DFT results

According to r²SCAN+rVV10, a polar o-phase (Pca21) Hf0.5Zr0.5O2 (001) film with 6 layers of metal ions and vacuum on both sides (each surface takes up 3 H2O per 26 Å² cell, polar direction c, Hf and Zr ordered in alternate layers, face polarities refer to the film as cut) (remark: not checked against measurements; the film left that phase as it relaxed, and what it became depends on the search) has an excess normal force per unit width per face along the 5.04 Å cell edge (positive in tension) of -6.74 N/m, an excess stress per surface transverse to the 5.04 Å cell edge (positive values tensile) of -7.49 N/m and a magnitude of the excess stress σ_xy per face (x along the 5.04 Å cell edge) of 0.02 N/m.

At the r²SCAN with half a core hole level, an O atom (neighbours Ga at 1.86 Å (which has 4 O), Zn at 2.02 Å (4 O), Zn at 2.04 Å (4 O), In at 2.20 Å (5 O)) in amorphous mixed oxide of indium, gallium and zinc in the atomic proportions 2:1:3 (non-defective cell, melt-quench realization 2, spectrum broadened by 1 eV, photon energies calibrated using the experimental ZnO peak) (remark: not checked against measurements; a learned potential made the glass) shows an absolute height of the 1st of 3 peaks in the oxygen K-edge absorption spectrum of 1.07 Mb, an O K-edge absorption cross section at the 2nd of 3 peaks of 1.47 Mb and an oxygen K-edge X-ray absorption cross section at peak 3 of 3 of 0.38 Mb.

According to r²SCAN ΔSCF on r²SCAN+rVV10 geometries, a C atom (in a molecule with no bond to the surface; bonded to O and W; one of 6 alike) of intact adsorbed W(CO)6 on a-Al2O3 functionalized with OH at 7.2 groups/nm² (adsorbed at a surface density of 0.90 × 10¹⁴ per cm²) (remark: its lab check passed, but had no case like this; one small patch, and a learned potential made the glass; the surface is metastable, as it has a lower form; a bond of the surface opens) has a C 1s core-level binding energy (CLBE, from the surface's pre-adsorption vacuum level, aligned to one measured peak) of 292.55 eV.

At the r²SCAN-D4/SMD//B3LYP-D4 with no outer waters level, the aqueous conversion of [Mn(C2H7O7P2)(H2O)4]⁺ (octahedral, sextet, ligand bound by 2 phosphoryl O, protonated at alcohol O and phosphoryl O ×3) to [Mn(C2H7O7P2)(H2O)3]⁺ (octahedral, sextet, ligand bound by 1 alcohol OH and 2 phosphoryl O, protonated at coordinated alcohol O and phosphoryl O ×3) (balanced by liquid water; ligand, in any protonation state: 1-hydroxyethane-1,1-diphosphonate) (remark: not checked against measurements) shows a standard ΔG at 25 °C of 9.7 kJ/mol.

According to r²SCAN ΔSCF on r²SCAN+rVV10 geometries, an N atom (in NH2; bonded to 2 H, and to 2 Ga of the surface) of the adsorbed product of the step NH3 → NH2* + H* (NH3 dissociates at a bond to H) on bare GaN (10-10) substrate (adsorbed at a surface density of 1.01 × 10¹⁴ per cm²) (remark: its lab check passed, but had no case like this; the product may have lower forms) has a N 1s core-level binding energy (CLBE, from the surface's pre-adsorption vacuum level, aligned to one measured peak) of 403.62 eV, a N 1s binding energy shift relative to the substrate peak of 1.83 eV, a N 1s BE shift from the substrate line (initial-state part only) of 0.73 eV and a N 1s final-state shift vs. the substrate line of 1.10 eV.

At the r²SCAN molecular dynamics level, the recoil ejection of WH from the surface of initially clean W(110) with 3.5 H atoms added per nm² (WH with its shared ligands kicked outward normal to the surface, its W bonded to 10 surface W atoms and its H atoms making 2 bonds to surface W, W 1.06 Å under the uppermost atom, 0.85 nm², 0 K, one run at 10.88 eV recoil, fragment being the kicked atoms carrying any ligands that held on, minus any that split away) shows a retarding force on the leaving fragment at 174.62 fs of 0.56 eV/Å, a retarding force on the leaving fragment at 234.34 fs of 0.90 eV/Å and a retarding force on the leaving fragment at 305.45 fs of 0.24 eV/Å.

At the DD-RSH-CAM level, Pd(Zn) in ordered ZnSe0.25S0.75 (No. 215) (alloy with an ordered atomic arrangement) shows an E_ZPL (hole capture, initial charge -1) of 1.85 eV, a d_FC (hole capture, initial charge state -1) of 0.32 eV, an average phonon energy for hole capture in charge state -1 of 30 meV, a Huang–Rhys factor (lower bound) for hole capture in the -1 charge state of 10.6, a classical barrier height E_b for nonradiative h⁺ capture at q = -1 of 1.85 eV and an emission peak energy for radiative hole capture in charge state -1 of 1.54 eV.

According to r²SCAN on HSE06 geometries, Sn(Zr) in monoclinic ZrO2 (charge -1, spin 1/2, about C1 symmetry, nucleus: O with 3 Zr at 2.13 to 2.21 Å and 1 Sn at 2.32 Å, 2.32 Å from the atom with the most spin) (remark: this charge is never the stable one) has a nuclear quadrupole coupling constant of ¹⁷O of -1.11 MHz and a Voronoi spin population of the atom of 0.086 electrons.

At the PBE0-D3(BJ)/SMD//B3LYP-D4 level, the aqueous cleavage of the Ge-Ge bond of GeH(GeH3)2-GeH3 (a cluster model of germanium) by water (helped by NH3) (3 further explicit waters, etchant at 1 mol/L, direct path with no adduct) (remark: this method missed its lab check; ωB97M-V's barriers for Ge and SiGe are far above those from measured etch rates) shows a ΔG‡ at 25 °C (maximum rise in G from the reactants or any prior minimum) of 135.4 kJ/mol and a common logarithm of the transition-state theory (TST) rate per bond per second in 1 molar etchant at 25 °C of -10.9.

According to r2SCAN, a nearest-neighbor Be(Ga)–Fe(Ga) pair in beta-Ga2O3 (lowest-energy configuration for each charge state) (remark: the supercell may bias an open shell's anisotropy; not checked against measurements) has a lowest diagonal component of the elastic dipole tensor in its principal axes, for charge state +1 and a Fermi level at the valence band edge (positive if it swells the crystal) of -14.3 eV, an intermediate principal component of the defect elastic dipole in charge state +1, Fermi energy at the valence-band maximum, positive for a defect that expands the host of -11.6 eV and a P_max(q = +1, E_F = E_VBM), largest eigenvalue of the elastic dipole tensor (positive = expansion) of -2.8 eV.

At the PBEsol level, molybdenum atom replacing aluminum at the Σ3 [1-10](111) symmetric tilt grain boundary in RhAl of CsCl type (areal solute density 1/0.61 nm⁻²) (remark: not checked against measurements; the fracture surfaces are metastable) shows a Rice-Wang change in cleavage work per impurity atom (negative when embrittling), impurity at its minimum-energy site on either cleaved surface of -1.46 eV.

At the PBEsol on HSE06 geometries level, interstitial H (charge +1; 4.9 Å into the amorphous Al2O3 from the interface at the N face (000-1) of Al0.25Ga0.75N; nearest its centre are H at 0.0 Å, O at 1.0 Å and O at 1.6 Å) in a stack of Al2O3 on (0001) Al0.25Ga0.75N (remark: atoms' shifts narrowly missed their lab check; one small model of the interface; the glass has partly ordered) shows a defect-induced initial-state ΔE_B(O 1s) for one atom at a distance of 2.6 Å from the defect center of 0.37 eV, a defect-induced initial-state O 1s binding-energy shift for one atom 2.7 Å from the defect center (lower-valued of 2 site types at that distance) of 0.37 eV, a defect-induced initial-state O 1s binding-energy shift for one atom 2.7 Å from the defect center (higher-valued of 2 site types at that distance) of 0.60 eV, a defect-induced initial-state O 1s binding-energy shift for one atom 2.9 Å from the defect center (lower-valued of 2 site types at that distance) of 0.35 eV, a defect-induced initial-state O 1s binding-energy shift for one atom 2.9 Å from the defect center (higher-valued of 2 site types at that distance) of 0.43 eV and a defect-induced initial-state ΔE_B(Al 2p) for one atom at a distance of 3.0 Å from the defect center of 0.49 eV.

At the HSE06 level, O on C's site next to Si on C's site in 4H-SiC (P63mc) (4H polytype, charge +1, spin 1/2, on the hexagonal site of C and the quasi-cubic site of C, about Cs symmetry, nucleus: C with 4 Si at 1.88 to 1.89 Å, 4.64 Å from the atom with the most spin) (remark: this charge is never the stable one) shows a smallest-magnitude principal value of the ¹³C hyperfine tensor of 14.6 MHz, a principal ¹³C hyperfine coupling constant of intermediate magnitude of 14.8 MHz, a principal ¹³C hyperfine coupling constant of largest magnitude of 18.9 MHz and a core-polarization contribution to the ¹³C isotropic hyperfine coupling constant of -1.11 MHz.

According to HSE06, interstitial H in amorphous In2O3 (in cells of 150 atoms) (remark: a learned potential made the glass; not checked against measurements; some of its traps are shallow in r2SCAN, and may ionise in a larger cell) has a SD over sites of E(OH beside 2 trapped e⁻) − E(hydride) at q = -1 of 0.61 eV.

At the rev-vdW-DF2 level, Ta at the coincidence interface between Rh(111) and bilayer graphene (solute coverage of one atom per 0.81 nm², surface unit cells matched 13:16, relative rotation 13.9°, -1.6% and -1.6% strain on graphene) (remark: not checked against measurements; an idealized interface, with no sites tried inside the graphene) shows a segregation energy at the most stable site, relative to a substitutional site in bulk Rh (negative = favorable segregation) of -0.43 eV.

According to r²SCAN ΔSCF on r²SCAN+rVV10 geometries, a C atom (in C9H15Pt; bonded to 3 C and Pt) of the adsorbed product of the step Pt(MeCp)Me3 → C9H15Pt* + H* (Pt(MeCp)Me3 dissociates at a C-H bond of the ring's methyl) on (111) surface of platinum with 25% of its fcc hollows occupied by oxygen in a 2×2 superstructure (adsorbed at a surface density of 0.94 × 10¹⁴ per cm²) (remark: not checked against measurements; the program warned about the relaxation's electronic state; the product may have lower forms) has a core-level C 1s binding-energy shift (relative to C bonded to 3 C and Pt in gaseous Pt(MeCp)Me3, after adding the adsorbate-free surface's work function) of -0.23 eV, an initial-state part of the C 1s shift (relative to C bonded to 3 C and Pt in gaseous Pt(MeCp)Me3, after adding the adsorbate-free surface's work function) of 2.10 eV and a final-state (screening) part of the C 1s shift (relative to C bonded to 3 C and Pt in gaseous Pt(MeCp)Me3, after adding the adsorbate-free surface's work function) of -2.33 eV.

According to HSE06 on r²SCAN geometries, a Zn atom (bonded to 3 O; to 4 O without the defect; 1.84 Å from the defect) at an O vacancy (charge 0; the missing O was bonded to 4 Zn; nearest metals Zn at 1.6 Å, Zn at 1.7 Å, Zn at 1.8 Å, Zn at 2.5 Å and In at 3.0 Å) in In-Zn-O in the amorphous phase (In:Zn at. ratio 1:5) (remark: such values missed their lab check; a learned potential made the glass; it may ionize in a larger cell; the sign means little, as η is near 1) has an electric quadrupole interaction constant C_Q(⁶⁷Zn) of -19.2 MHz.

According to r²SCAN+rVV10//rev-vdW-DF2, Al(N(CH3)2)3* → Al(N(CH3)2)2* + N(CH3)2* on the Al-terminated (100) surface of RuAl with 5.0 Cl/nm² preadsorbed (1.61 nm² surface supercell) (remark: the same calculation in rev-vdW-DF2 missed its lab check on clean surfaces' barriers; the layer rearranges into a higher form than its reference, and a lower one may exist) has a forward barrier E_a,fwd, referenced to the adsorbed reactant of 1.66 eV.

According to r²SCAN+rVV10, the reaction Si-O + H2 → Si-H + H-O of one molecule with one Si-O bond in glassy MgSiO3 (final state for a typical Si–O bond (1.63 Å), Si coordinated by 4 O, leaving O coordinated by 1 Si and 2 Mg, angles to the bond 117° and 125°) (remark: a learned potential made the glass; other bonds change too) has a q_Bader(attacked Si) of 3.11 e, a net Bader charge on the departing O of -1.44 e, a net Bader charge on the reacting molecule's attacking H of -0.74 e and a Bader charge of the transferred hydrogen of 0.61 e.

According to B3LYP-D4/C-PCM, the second transition state in the aqueous cleavage of the Ge-O bond of Ge(OH)3-OGe(OH)3 (a cluster model of GeO2) by F⁻ (4 further explicit waters, etchant at 1 mol/L, associative path; at this point: H transfer) has a Ge–O distance to the leaving group of 1.930 Å and a magnitude of the imaginary vibrational frequency of 652 1/cm.

At the HSE06 on r²SCAN geometries level, the recoil ejection of F from the surface of amorphous HfO2 loaded with 0.8 nm⁻² HF, starting from the bare surface (F knocked outward at 0° to the surface normal, starting 0.21 Å below the highest atom, 1 F-Hf bond to the substrate, 1.19 nm² supercell at 0 K) (remark: not checked against measurements; a learned potential made the glass) shows an energy to remove a neutral F atom to infinity without relaxation of 7.04 eV.

At the r2SCAN level, Pd diffusing interstitially in iridium silicide (IrSi) (No. 62) (lattice parameters b < a < c) shows a Bader charge on Pd at the saddle point of -0.64 e, a Pd magnetic moment at the saddle point of 0 μ_B, a saddle-point relaxation volume of 17.3 Å³, a d_min(Pd-Si) at the TS of 2.22 Å and a d_min(Pd-Ir) at the TS of 2.57 Å.

According to r2SCAN, sphalerite-type Al0.67Sc0.33N with 2.08% Zn occupancy of the cation sites and 2.08% O occupancy of the anion sites (0 GPa, Al31Sc16ZnN47O quasirandom supercell, single configuration) (remark: not checked against measurements) has an energy relative to the wurtzite phase of 102.2 meV per formula unit.

According to r²SCAN on r²SCAN+rVV10 geometries, an O atom (in C10H10O3Y; bonded to O and C; one of 2 alike) of the adsorbed product of the step O-Y(C5H5)2* + O3 → O-Y(C5H5)(C5H5O3)* (earlier: YCp3 binds at O-H and loses Cp as CpH) on low-cristobalite SiO2 (101) facet terminated by single silanols at 4.9/nm² (adsorbed at a surface density of 0.61 × 10¹⁴ per cm²) (remark: the product may have lower forms; less sure, as electrons probably drifted into a level that the hole pulls down) has a Bader charge on O in the core-hole state, including the charge of the hole of -0.28 e and a Bader electron gain ΔN of the adsorbate in response to core ionization (overestimates the transferred charge) of 0.07.

At the RPBE//rev-vdW-DF2 level, the reaction Al(CH3)F2* → AlF2* + CH3* on Al-terminated D023-ZrAl3(110) (remark: this method puts whole depositions too far uphill) shows a ΔE_rxn (species adsorbed separately) of 0.41 eV.

At the PBEsol on HSE06 geometries level, Mn(i) in zinc-blende Si0.5Ge0.5 (No. 216) (an ordered alloy, charge +2, spin 5/2, about Td symmetry, nucleus: Si with 4 Ge at 2.40 Å, 6.07 Å from the atom with the most spin, mean of 12 alike) (remark: the isotropic part lacks core polarization) shows a ²⁹Si isotropic hyperfine coupling constant of -0.42 MHz and an anisotropic part b of the silicon-29 hyperfine interaction (where A∥ = a + 2b) of -0.27 MHz.

At the r2SCAN level, anatase TiO2 (I41/amd) with F at 3.12% of the O positions and a dopant density of 1.8 × 10²¹ /cm³ (periodic dopants in the neutral charge state, lattice vectors of the r2SCAN-relaxed undoped host, spin-orbit effects omitted) (remark: the same calculation in HSE06 missed its lab check) shows a calculated bandgap shift of the undoped host with the same number of added electrons and a uniform compensating background of 0.085 eV, an optical effective mass m*_opt of the dopant-free host with as many extra electrons and a uniform neutralizing background of 1.11 mₑ and a Drude plasma frequency of the pristine host with the same electron concentration and a uniform compensating background of 1.51 eV.

At the r²SCAN-D4/SMD//B3LYP-D4 level, the In-Sb bond-breaking step in wet etching of InSb (modeled by the In(OH)2(H2O)-SbH2 cluster) by liquid water (hydrolysis in pure water, 3 additional explicit water molecules) (remark: this method missed its lab check; the change with temperature is unreliable; B3LYP-D4 and ωB97M-V disagree, so the saddle may be misplaced; the metal has fewer neighbors than in many solids, so may react far more easily than its film; the metal may hold too few waters; ωB97M-V's barriers on metals are below measured ones) shows a log10 of the per-bond transition state theory rate in s⁻¹ at 80 °C in pure H2O of -4.0 and a log10 of the per-bond transition state theory rate in s⁻¹ at 160 °C in pure H2O of -1.7.

At the ωB97M-V/SMD//B3LYP-D4 level, acid hydrolysis of the Si–N bond in the silicon nitride cluster model SiF3-NHSiH3 by H3O⁺ in aqueous solution (1 further explicit water, etchant at 1 mol/L, associative path) (remark: this method missed its lab check; with so few waters the separated reactants lie too high, so the etchant seems too reactive) shows a ΔG(separated reactants → reactant complex) at 25 °C of 32.3 kJ/mol, a ΔG_TS1 relative to the sum of the isolated reactants (Si–O bond making, T = 25 °C) of 54.7 kJ/mol, a free energy of intermediate 1 (adduct) at 25 °C with respect to the separated reactants of 8.4 kJ/mol, a ΔG(separated reactants → TS2) at 25 °C (H transfer) of 31.2 kJ/mol, a G(INT2, adduct) − G(separated reactants) at 25 °C of 13.8 kJ/mol and a relative Gibbs energy of transition state 3 (Si-N cleavage and 2 H transfers, separated reactants = 0, 25 °C) of 41.2 kJ/mol.

At the r2SCAN level, a Zn atom (bonded to 4 O at 1.93 to 2.00 Å) in Ga-Zn-O in the amorphous phase (Ga:Zn at. ratio 1:5) (pristine structure from quench run 7) (remark: such values missed their lab check; a learned potential made the glass) shows an electric quadrupole interaction constant C_Q(⁶⁷Zn) of 21.2 MHz and an EFG asymmetry parameter η of 0.48.

At the ωB97X-D3(BJ) level, the reactant complex of the gas-phase ligand exchange Pt(CH3)2(cod) + Al(C2H5)3 → Pt(C2H5)(CH3)(cod) + Al(C2H5)2(CH3) (singlet; cod: 1,5-cyclooctadiene) shows an entropy relative to the separated reactants at 298 K and 1 bar of -207.5 J/(mol K), an internuclear distance R(Pt–Al) of the additional bond between the two reactant fragments of 2.77 Å, a Mayer bond order of the additional Pt–Al bond between the two reactants of 0.28 and a Σq_Hirshfeld (atoms of reactant 1) of 0.31 e.

At the rev-vdW-DF2 level, the reaction SiH4* + Cl* → SiH3* + HCl* on Ir(111) precovered with 7.8 Cl per nm² (1.03 nm² cell) (remark: this method missed its lab check on clean surfaces' barriers; a bond is so stretched that an adsorbate may be little more than its pieces; the layer rearranges into a higher form than its reference, and a lower one may exist; an adsorbed state may be short-lived; the search may have missed a lower arrangement of the layer; only an estimate, as no saddle converged; the top lies below the separated reactants or products) shows an activation barrier for the back reaction starting from separately adsorbed products of 0.67 eV.